At the revPBE level, cubic PbTiO3 (Pm-3m) (started as Pmmm) shows an energy relative to the Pm-3m phase of 0.00 meV per atom.